Simulation summary

When an As-for-N substitution (AsN) in w-indium nitride is calculated with DD-RSH-CAM, the distance from the As atom to its nearest neighbour, N (charge +2) is 2.00 Å, the displacement of the As atom from the lattice site (charge +2) is 0.60 Å, the distance from the As atom to its nearest neighbour, In (charge +1) is 2.50 Å, the displacement of the As atom from the lattice site (charge +1) is 0.11 Å, the distance from the As atom to its nearest neighbour, In (charge 0) is 2.49 Å and the displacement of the As atom from the lattice site (charge 0) is 0.09 Å.
When an As-for-Al substitution (AsAl) in ordered Sc0.125Al0.875N (Cm) (alloy with ordered site occupancy, 2a crystallographic site with 4 adjacent nitrogen atoms, 1.91 Å away on average) is calculated with DFT-r2SCAN, the distance from the As atom to its nearest neighbour, N (charge 0) is 1.90 Å, the displacement of the As atom from the lattice site (charge 0) is 0.08 Å, the distance from the As atom to its nearest neighbour, N (charge -2) is 2.02 Å, the displacement of the As atom from the lattice site (charge -2) is 0.51 Å, the distance from the As atom to its nearest neighbour, N (charge -3) is 2.04 Å and the displacement of the As atom from the lattice site (charge -3) is 0.74 Å.
When an interstitial As atom (As_i) in YAl3N4 (Cm) (ordered alloy) is calculated with DD-RSH-CAM (remark: this charge state isn't settled), the distance from the As atom to its nearest neighbour, N (charge +3) is 1.87 Å, the distance from the As atom to its nearest neighbour, N (charge +1) is 1.87 Å, the distance from the As atom to its nearest neighbour, N (charge 0) is 1.83 Å and the distance from the As atom to its nearest neighbour, N (charge -2) is 1.97 Å.